DFT results

The (11-20) surface of BaAuGe (space group P-6m2) (6.7 Å film) was studied in DFT-PBEsol, where its electron work function equals 3.2 eV.

Within DFT-PBEsol, a (100)-oriented MgMnP surface (space group #129) (film thickness 9.3 Å) is found to have an electron work function of 4.1 eV.

a (11-20)-oriented BaPdAgZn surface (space group #160) (film thickness 4.5 Å) was studied in DFT-PBEsol (remark: doubtful), where its electron work function equals 3.4 eV.

Within r²SCAN+SOC, a (010)-oriented α-Nb2C surface (space group #62) (film thickness 6.1 Å) is found to have an electron work function of 3.4 eV.